Calculated properties

At the r²SCAN+rVV10 level, HNMe2 adsorbed on bare tetragonal SrTiO3(001), SrO-ended (coverage 0.83 per nm², intact) (remark: the real surface's reconstruction is left out) shows a shortest N-Sr bond length between adsorbate and surface of 2.72 Å, a shortest H-bond distance r(H···O), adsorbate N-H donor of 1.78 Å and a largest adsorption-induced change in N-H bond length of 0.032 Å.